Formula, Method, Remark, Result
a single Al adatom on Ti(0001) under 3% of biaxial compression, DFT-PBEsol, the program warned about an electronic state; the clean slab's structure differs between functionals, shortest distance to an Ti atom at the most stable adsorption site 2.64 Å; h_ad at the global-minimum site (zero at the clean surface's outermost atom) 1.56 Å; Hirshfeld spin moment (absolute value) of the adsorbed atom at its global-minimum adsorption site 0.00 Bohr magnetons
single P atom adsorbed on clean TiN(111) with Ti as the outermost layer, rev-vdW-DF2, -, shortest distance to an Ti atom at the most stable adsorption site 2.44 Å; h_ad at the global-minimum site (zero at the clean surface's outermost atom) 1.78 Å; Bader charge at the lowest-energy site -1.21 e; Hirshfeld spin moment (absolute value) of the adsorbed atom at its global-minimum adsorption site 0.00 Bohr magnetons